Simulation summary

compound & symmetry & functional & calculated max. energy gap near EF [eV] & calculated HOMO-LUMO gap [eV] \\
\hline
magnesium fluorozirconate & Fm-3m, #225 & r2SCAN & 7.594 & 7.594 \\